| Formula | Space group | System | Theory | Remark | Result |
|---|---|---|---|---|---|
| ordered Mg0.5Zn2.5Y2Mn | I4mm, No. 107 | - | DFT-PBEsol | - | DOS within ~0.4 eV of EF 0.821 states/eV per atom; DOS spin polarization near EF -19.44 %; highest zone-center phonon frequency of the computed cell 289.3 cm-1; largest local spin magnetic moment μ_spin 3.592 μ_B |
| BaI2 | P-62m | - | DD-RSH-CAM+SOC | - | theoretical minimum direct band gap 4.421 eV |
| B20 NiSi | P213 | - | PET-OMat-S (machine-learned potential) | - | frequency of the lowest Γ-point optical mode (negative values denote imaginary frequencies) 116.6 cm-1 |
| Sn2PtS4Se2 | C2/m, No. 12 | - | rev-vdW-DF2 | - | V/N 23.0 Å³/atom |
| ordered Ga0.25Al0.75P0.5Sb0.5 | P-4m2, No. 115 | - | rev-vdW-DF2 | - | V/N 25.1 Å³/atom |
| Rh5Pt | Cmmm, No. 65 | - | hybrid DFT (HSE06) | - | V/N 13.8 Å³/atom |
| Mn3Al | Fm-3m | - | DFT (r2SCAN) | not the ground state; doubtful; without LO-TO splitting | highest Γ-point phonon frequency 350 cm-1 |
| HgIn2Te4 | P-42m | - | optB88-vdW | - | highest zone-center phonon frequency of the computed cell 163.2 cm-1 |
| Sb2Al3N5 | I-4m2, No. 119 | external pressure of 3 GPa | DFT-PBEsol | - | V/N 12.7 Å³/atom |
| CuIn3As2Se2 | P-4m2, No. 115 | - | DFT-PBEsol | - | V/N 26.2 Å³/atom |
| ordered In0.4Al0.6N | R-3m, No. 166 | uniaxial strain ∥ [11-20]: -1% | DFT-PBEsol | without LO-TO splitting | highest Γ-point phonon frequency 722 cm-1 |
| RaSrSTe | R3m, No. 160 | uniaxial strain ∥ [0001]: +1% | r2SCAN+rVV10 | - | energy relative to the unstrained structure 0.484 meV atom⁻¹; longitudinal stress in uniaxial tension (+) or compression (−) 0.443 GPa |
| AgInC4P2N2 | Cmm2, No. 35 | - | DFT-PBEsol | - | D_calc 2.013 g/cc; nearest-neighbor distance averaged over all atoms 1.513 Å; a 8.817 Å; lattice constant b 10.14 Å; unit cell dimension c 6.656 Å; average In-site bond length (4 nearest neighbors) 2.149 Å |
| Sc2FeCuCo4C2 | I4/mmm | at 8 GPa | DFT (r2SCAN) | - | V/N 10.7 Å³/atom |
| InAuSb2 | P3m1, No. 156 | cell parameters taken from InGaSb2 | r2SCAN+D4 | - | theoretical bandgap energy 0.00 eV |
| AgCu2In | Ama2, No. 40 | - | PET-MAD-S 1.6 (machine-learned potential) | without LO-TO splitting | highest Γ-point phonon frequency 196 cm-1 |